Pt2Ni3Cu5 (C2/m) by GGA-PBE -> length of lattice vector a 4.470 angstrom, unit-cell parameter b 13.06 angstrom, lattice parameter c 4.501 angstrom, crystallographic density Dx 11.82 g cm⁻³, average distance from each atom to its closest neighbor 2.562 angstrom, conventional unit-cell parameter β 109.0 degrees
Lu6AuCd (Pm-3, #200), at a pressure of 6 GPa by GGA-PBE -> length of lattice vector a 5.736 angstrom, crystallographic density Dx 11.96 g cm⁻³, average distance from each atom to its closest neighbor 2.936 angstrom
Zn2BiNbN4 (Pm), -0.75% biaxial strain in the (010) plane by GGA-PBEsol -> length of lattice vector a 5.290 angstrom, unit-cell parameter b 3.196 angstrom, lattice parameter c 6.142 angstrom, crystallographic density Dx 7.816 g cm⁻³, average distance from each atom to its closest neighbor 1.997 angstrom, shortest N–neighbor distance in the first coordination shell 1.817 angstrom
HfZr2NbO8 (P-4m2, #115), (110) biaxial strain, ε = -3% by GGA-PBEsol -> length of lattice vector a 3.539 angstrom, lattice parameter c 9.915 angstrom, crystallographic density Dx 7.790 g cm⁻³, average distance from each atom to its closest neighbor 2.063 angstrom, shortest Zr–neighbor distance in the first coordination shell 2.072 angstrom, largest Zr–ligand distance in the first coordination shell 2.074 angstrom
TaMoS4 (P-6m2), +3% biaxial strain in the (0001) plane by PBE+D3(BJ) -> length of lattice vector a 3.323 angstrom, lattice parameter c 11.92 angstrom, crystallographic density Dx 5.903 g cm⁻³, average distance from each atom to its closest neighbor 2.456 angstrom, shortest Mo–neighbor distance in the first coordination shell 2.440 angstrom, largest Mo–ligand distance in the first coordination shell 2.440 angstrom
Zr2NbV2Re (C2/m, #12), (010) biaxial strain, ε = +1.5% by GGA-PBEsol -> length of lattice vector a 9.097 angstrom, unit-cell parameter b 5.177 angstrom, lattice parameter c 5.332 angstrom, crystallographic density Dx 9.005 g cm⁻³, average distance from each atom to its closest neighbor 2.761 angstrom, shortest Re–neighbor distance in the first coordination shell 2.617 angstrom
Fe2Co2N (P4/mmm), -3.6% biaxial strain in the (001) plane by GGA-PBE -> length of lattice vector a 3.648 angstrom, lattice parameter c 3.774 angstrom, crystallographic density Dx 8.054 g cm⁻³, average distance from each atom to its closest neighbor 1.988 angstrom, shortest Co–neighbor distance in the first coordination shell 1.887 angstrom, largest Co–ligand distance in the first coordination shell 2.624 angstrom
Co2Pd (P-3m1, #164), (0001) biaxial strain, ε = +1.5% by LDA -> length of lattice vector a 2.602 angstrom, lattice parameter c 6.081 angstrom, crystallographic density Dx 10.44 g cm⁻³, average distance from each atom to its closest neighbor 2.443 angstrom, shortest Pd–neighbor distance in the first coordination shell 2.602 angstrom, largest Pd–ligand distance in the first coordination shell 2.605 angstrom
InGa5N6 (Cm), +3% uniaxial strain along [001] by r²SCAN -> length of lattice vector a 16.83 angstrom, unit-cell parameter b 3.224 angstrom, lattice parameter c 5.438 angstrom, crystallographic density Dx 6.161 g cm⁻³, average distance from each atom to its closest neighbor 1.969 angstrom, shortest N–neighbor distance in the first coordination shell 1.918 angstrom
B2 LuAu (Pm-3m, #221) by GGA-PBE -> length of lattice vector a 3.526 angstrom, crystallographic density Dx 14.09 g cm⁻³, average distance from each atom to its closest neighbor 3.053 angstrom; vs lab value: a = 3.495 Å (CsCl type, 298 K)
BaTi2HfO6 (P4/mmm, #123), at a pressure of 8 GPa by r²SCAN -> length of lattice vector a 3.874 angstrom, lattice parameter c 7.596 angstrom, crystallographic density Dx 7.392 g cm⁻³, average distance from each atom to its closest neighbor 2.050 angstrom, shortest O–neighbor distance in the first coordination shell 1.824 angstrom, largest O–ligand distance in the first coordination shell 1.974 angstrom
LiCrS2 (C2/m, #12) by GGA-PBEsol -> length of lattice vector a 5.819 angstrom, unit-cell parameter b 3.441 angstrom, lattice parameter c 5.958 angstrom, crystallographic density Dx 3.426 g cm⁻³, average distance from each atom to its closest neighbor 2.418 angstrom, conventional unit-cell parameter β 90.45 degrees; vs lab value: LiCrS2 (ordered NiAs type, P-3m1): density = 3.26 g/cm³ (X-ray density, X-ray diffraction)